Calculated properties

CeBiHf6Si8O32 (I-42m, No. 121) / DFT-r2SCAN / energy of formation -3.2 eV per atom
CsNaGe2O5 (P2_1/c, No. 14) / DFT-HSE06 / energy of formation -1.8 eV per atom
Ni8HgCdZn5Al2 (I4mm, No. 107) / DFT-r2SCAN / energy of formation -0.3 eV per atom
SbP3N6 (P-43m) / r2SCAN+rVV10 / energy of formation -0.4 eV per atom
CsAuSiS3 (C2/m, No. 12) / r2SCAN+rVV10 / energy of formation -0.9 eV per atom
KAuF6 (R-3) / r2SCAN+rVV10 / energy of formation -1.7 eV per atom
Bi2CrSiO8 (P2_1/m, No. 11) / DFT-r2SCAN / energy of formation -1.9 eV per atom
TaMo7Ge4Si12 (I4/mmm, No. 139) / DFT-r2SCAN / energy of formation -0.3 eV per atom
Zr9C6As4 (C2/m) / DFT-r2SCAN / energy of formation -1.0 eV per atom
Sr4YO4N (I4/m, No. 87) / DFT-r2SCAN / energy of formation -2.7 eV per atom
YScRh2Te2 (Pmn2_1, No. 31) / r2SCAN+rVV10 / energy of formation -1.0 eV per atom
NaCuHgHfO4 (P2/c, No. 13) / DFT-r2SCAN / energy of formation -2.0 eV per atom